First-principles data

## atomic O on the Ru(10-10) surface, the most weakly bound atom of an adsorbed layer of 10.1 O atoms/nm² (7 per cell), with the others left on the surface, most stable site
rev-vdW-DF2 results
vertical offset of O above the highest atoms of the clean substrate: 1.08 Å
shortest O–Ru distance: 1.99 Å
nearest-neighbor O–O distance between this atom and the rest of the layer: 2.62 Å
O Bader charge: -0.74 e

## O/Pt(111), weakest-bound O at 10.6 atoms/nm² (5/cell), most stable site, others still adsorbed
rev-vdW-DF2 results
remark: the layer reconstructs the surface, and other reconstructions may be lower
vertical offset of O above the highest atoms of the clean substrate: 1.33 Å
shortest O–Pt distance: 1.93 Å
nearest-neighbor O–O distance between this atom and the rest of the layer: 2.56 Å
O Bader charge: -0.69 e

## O/W(110) penetration TS, the weakest-bound atom of a 10.5 O atoms/nm² adlayer (6 per cell), others kept on the surface, between its most stable site within 2.15 Å below the surface and that 2.15–4.3 Å deep
rev-vdW-DF2 results
vertical offset of O above the highest atoms of the clean substrate: -2.33 Å
shortest O–W distance: 1.95 Å
nearest-neighbor O–O distance between this atom and the rest of the layer: 4.01 Å
O Bader charge: -1.25 e